Simulation summary

According to r²SCAN shifted to the HSE06 gap, Ba2Cu2CoO2S2 in I4/mmm, tetragonal has a refractive index at long wavelengths of 2.41, an electronic permittivity of 5.81, a refractive index at 589 nm of 2.56, a birefringence at long wavelengths of 0.022, a birefringence at 589 nm of 0.017 and an onset of direct absorption at 1 per μm of 2.44 eV.

According to r²SCAN+U shifted to the HSE06 gap, RbWF6 in P-1 has a refractive index at long wavelengths of 1.56, an electronic permittivity of 2.44, a refractive index at 589 nm of 1.59, a birefringence at long wavelengths of 0.023, a birefringence at 589 nm of 0.021 and an onset of direct absorption at 1 per μm of 6.01 eV.